Calculated properties

Calculations on Ga2Co5Mn in R-3m with DFT-r2SCAN yield a mean atomic volume of 11.5 Å³/atom.